DFT results

HSE06 hybrid DFT gives cotunnite PbF₂ a calculated VBM–CBM gap of 5.67 eV. In experiments on PbF2 (CaF2 type, Fm-3m), the band gap is 5.0 eV (approximate). HSE06 hybrid DFT predicts that orthorhombic Cs₂GeI₃Cl [No. 36] has a calculated direct band gap of 2.33 eV. HSE06 hybrid DFT predicts that monoclinic RbAg₃Nb₄O₁₂ [No. 8] has a calculated direct band gap of 3.61 eV. r2SCAN meta-GGA gives tetragonal Ta₃SnH₂ [No. 131] a net magnetization of 0.00 Bohr magnetons per atom. r2SCAN meta-GGA predicts that cubic Li₂InSi [No. 216] has a net magnetization of 0.00 Bohr magnetons per atom. r2SCAN meta-GGA predicts that ZrGeSb [Pnma] has a net magnetization of 0.00 Bohr magnetons per atom. G0W0 from r2SCAN (with r2SCAN's spin-orbit coupling added) predicts that RbGeH3 [Cm] has a calculated lowest direct energy gap at the G0W0 level including spin–orbit interaction of 4.98 eV and a lowest direct bandgap relative to the fundamental bandgap (one-shot GW with spin-orbit interaction) of 0.00 eV. r2SCAN meta-GGA predicts that orthorhombic LaNiNH [No. 47] has a decomposition energy ΔEd (compound minus competing phases) of 87 meV atom⁻¹ and a DOS at the Fermi level of 0.44 per eV per atom. HSE06 hybrid DFT predicts that BaC4O4 [C2/m] has a calculated direct band gap of 3.83 eV. r2SCAN+rVV10 predicts that rhombohedral InTe [No. 160] has a calculated EP at the smallest direct gap of 3.06 eV. r2SCAN meta-GGA gives rhombohedral KZnH₃ [No. 160] a formation enthalpy of -0.13 eV per atom. r2SCAN+rVV10 predicts that orthorhombic NaCaP [No. 62] has a net magnetization of 0.00 Bohr magnetons per atom.